Computed values

PBEsol gives Hg2CdSTe2 in I-4m2 (on the lattice of Hg2ZnSTe2) an avg. NN distance rNN of 2.636 Å and an average Cd-site bond length (4 nearest neighbors) of 2.731 Å. r2SCAN predicts that Sc2AgLi in Cmcm (on the lattice of Sc2AgZn) has an avg. NN distance rNN of 2.889 Å and an average Li-site bond length (14 nearest neighbors) of 3.117 Å.